We ran DFT-HSE06 on Ge1 O6 Si1 Sr2 in P4/mmm, no. 123 (superlattice period 1 + 1) and found that its median optical transition energy is 12.61 eV.
When Ga2VPO8 in P-4 (1 + 1 superlattice) is calculated with MS0, the median optical transition energy is 8.820 eV.